Simulation summary

r2SCAN+rVV10 gives CuFeS2 in I-42d a mass per unit volume of 4.29 g/cm³ and a crystal binding energy relative to isolated atoms of 4.33 eV/atom. Experimentally, it has a density of 4.2 g/cm³ (chalcopyrite, approximate).
r²SCAN predicts that tetragonal Ir$_2$NiHf in P4/mmm has a bulk modulus of 263 GPa.
r²SCAN gives GdPt5B2 in Cmc21 (remark: the magnetic order is undecided) a highest magnetic moment on any atom of 6.99 μ_B, a magnetization of 0.00 T, a magnitude of the spin polarization at the Fermi level of 0.0 % and an energy change from FM to the most stable non-FM ordering of -2 meV per magnetic atom.
HSE06 gives triclinic Hg$_4$O$_2$BrF in P$\bar{1}$ a theoretical direct band gap of 2.62 eV.
DD-r2SCANH with spin-orbit coupling predicts that tetragonal AgLi$_4$I$_5$ in I$\bar{4}$ has a smallest vertical gap relative to the band gap E$_g$, both from DD-r2SCANH of 0.00 eV.
r²SCAN gives tetragonal UYbN$_2$ in I4$_1$/amd a theoretical energy gap of 0.00 eV.
r2SCAN+U+rVV10 gives tetragonal Mn$_2$Rb$_3$Br$_7$ in I4/mmm a mass per unit volume of 3.97 g/cm³ and an energy above the lowest-energy combination of other phases of 11 meV atom⁻¹.
r2SCAN+rVV10 gives triclinic Re$_3$Se$_4$Br in P$\bar{1}$ an E$_{exfol}$ of 20.9 meV Å⁻².
r²SCAN predicts that tetragonal Ni$_2$NbNaSb$_2$ in I$\bar{4}$2d has a mass per unit volume of 7.18 g/cm³, an energy above the lowest-energy combination of other phases of 11 meV atom⁻¹ and a crystal binding energy relative to isolated atoms of 4.04 eV/atom.
r²SCAN gives orthorhombic GaNiTa$_5$P in Fmmm (non-spin-polarized) an enthalpy of formation of -0.47 eV/atom.
r²SCAN gives monoclinic ScNi$_3$NaO$_5$ in P2/m a highest magnetic moment on any atom of 1.61 μ_B, a magnetization of 0.00 T and an energy change from FM to the most stable non-FM ordering of -98 meV per magnetic atom.
r²SCAN predicts that RhPtAg2Cd4 in P4/mmm has a mass per unit volume of 11.42 g/cm³, an energy above the lowest-energy combination of other phases of 29 meV atom⁻¹, a crystal binding energy relative to isolated atoms of 2.83 eV/atom and an electronic DOS g(E$_F$) of 0.41 per eV per atom.
r2SCAN+U predicts that Bi2FeCrO6 in R3 has an enthalpy of formation of -1.69 eV/atom.
r2SCAN+rVV10 predicts that orthorhombic VTl$_2$LiO$_4$ in Cmc2$_1$ has a magnetic moment per atom of 0.00 μB/atom.
r²SCAN predicts that hexagonal PbNiY in P$\bar{6}$2m has a mass per unit volume of 9.45 g/cm³, an energy above the lowest-energy combination of other phases of 15 meV atom⁻¹, a crystal binding energy relative to isolated atoms of 4.35 eV/atom and an electronic DOS g(E$_F$) of 0.46 per eV per atom.
PBE predicts that cubic GaCs$_3$F$_6$ in Fm$\bar{3}$m has a magnetic moment per atom of 0.00 μB/atom.
r²SCAN predicts that HfCoH6 in C2/c has a volume of 6.5 Å³/atom.
RPBE against the same mixture relaxed again predicts that monoclinic SrCs$_3$Br$_5$ in C2/c (compare: mixture) has a RPBE reaction energy for formation from the competing phases of -60 meV atom⁻¹.
r²SCAN gives cubic BeNi$_2$Li in Fm$\bar{3}$m a magnetic moment per atom of 0.00 μB/atom.
r2SCAN+rVV10 predicts that B-type aluminum metaphosphate has a theoretical energy gap of 6.70 eV.
r²SCAN gives tetragonal divanadium hydride in P4$_2$/mnm a mass per unit volume of 5.94 g/cm³, a crystal binding energy relative to isolated atoms of 4.02 eV/atom and an electronic DOS g(E$_F$) of 0.63 per eV per atom.
DD-RSH-CAM with spin-orbit coupling predicts that rhombohedral SrBaPI in R3m has a theoretical energy gap of 2.67 eV.
r²SCAN gives hexagonal Sn$_2$Ni$_6$Ge in P$\bar{6}$2m (non-spin-polarized) a volume of 13.4 Å³/atom.
r²SCAN predicts that monoclinic MoNaClF$_3$ in Cc has a mass per unit volume of 3.84 g/cm³, an energy above the lowest-energy combination of other phases of 135 meV atom⁻¹ and a crystal binding energy relative to isolated atoms of 4.11 eV/atom.
PBE predicts that tetragonal Ti$_4$SiTe$_2$ in I4/mcm has a magnetic moment per atom of 0.00 μB/atom.
PBE predicts that cubic potassium chromium disulfide in Fd$\bar{3}$m has a magnetic moment per atom of 0.75 μB/atom.
DD-r2SCANH with spin-orbit coupling gives hexagonal Tl$_3$Ta$_3$O$_{12}$B$_2$ in P$\bar{6}$2m a smallest vertical gap relative to the band gap E$_g$, both from DD-r2SCANH of 0.19 eV.
r²SCAN predicts that orthorhombic Al$_2$PtMg in Cmcm has a mass per unit volume of 6.61 g/cm³, an energy above the lowest-energy combination of other phases of -8 meV atom⁻¹, a crystal binding energy relative to isolated atoms of 4.41 eV/atom and an electronic DOS g(E$_F$) of 0.32 per eV per atom.
r²SCAN gives orthorhombic NiU$_2$P in Pnma a magnetic moment per atom of 0.00 μB/atom.
HSE06 predicts that K2Te3 in Pnma has a theoretical energy gap of 1.26 eV.
r²SCAN gives W3ReSiN3 in P-3m1 an enthalpy of formation of -0.48 eV/atom.
HSE06 gives rhombohedral WAsTe in R$\bar{3}$m a theoretical energy gap of 0.95 eV.